CaF$_{2}$ (calcium fluoride) (space group P4$_{2}$/mnm, no. 136)
functional: PBE0
elastic stiffness coefficient c$_{44}$: 26.63 GPa
ν$_{H}$: 0.335
measured: CaF2 (Fm-3m): Poisson's ratio 0.283 (298 K, adiabatic, Hill average of single-crystal elastic constants, ultrasonic)

SrCaMgPSb (space group Cc, no. 9), neutral calcium antisite on the strontium site (CaSr), supercell of 30 atoms
functional: HSE
theoretical width of the largest electronic gap close to E$_{F}$: 1.522 eV
theoretical occupied-unoccupied gap: 1.522 eV

LaPbO2Cl (space group P21/m), Ba substituting for La, 1 in 6
functional: r2SCAN+rVV10
remark: doubtful: it includes the strain energy of another functional's geometry
energy of substitution: 3.57 eV

Nb2Co3Sn (space group P63/mmc), (10-10) surface, 4.3 Å film
functional: r2SCAN+rVV10
electronic density of states near the Fermi level (within about 0.2 eV): 0.810 states/eV per atom
largest on-site spin moment: 1.788 Bohr magnetons

CdCl2-type CdBr2 (space group R-3m), sheet, 2 layers
functional: r2SCAN+D3(BJ)
mean distance to the closest neighbouring atom: 2.788 Å
geometric thickness (center to center of the outermost atoms): 9.501 Å
average spacing between adjacent layers: 6.351 Å

Hf$_{3}$Zr$_{3}$Ti$_{2}$N$_{8}$ (space group Cm, no. 8), neutral nitrogen self-interstitial ($\mathrm{N_{i}}$), supercell of 48 atoms
functional: HISS
electronic density of states near the Fermi level (within about 0.4 eV): 0.252 states/eV per atom

Ti$_{5}$Co (space group P6$_{3}$/mmc, no. 194)
functional: SevenNet-l3i5 (machine-learned potential)
bulk modulus: 115 GPa

NbPt$_{2}$ (space group Immm, no. 71), substitutional lead on the niobium site (PbNb), substituted fraction x = 1/9
functional: r²SCAN
a-axis length: 2.830 Å
lattice parameter b: 3.975 Å
c-axis length: 8.566 Å
average of the 12 shortest interatomic distances from the doping site: 2.886 Å
relative change in volume per atom: 1.540 %

Co2NiTe6 (space group P-31m), sheet, 2 layers
functional: HISS+SOC
work function: 5.22 eV

CsCaP (space group P4/nmm, no. 129), neutral phosphorus vacancy (VP), supercell of 48 atoms
functional: DD-r2SCANH
theoretical width of the largest electronic gap close to E$_{F}$: 1.444 eV
largest on-site spin moment: 0.027 Bohr magnetons

La$_{3}$Ir (space group Pnma, no. 62), (100) surface, 11.0 Å thick film
functional: r2SCAN+D3(BJ)
electronic density of states near the Fermi level (within about 0.2 eV): 1.252 states/eV per atom

InGa$_{5}$Sb$_{6}$ (space group P1, no. 1)
functional: GGA-PBEsol
a-axis length: 4.370 Å
lattice parameter b: 7.572 Å
c-axis length: 11.57 Å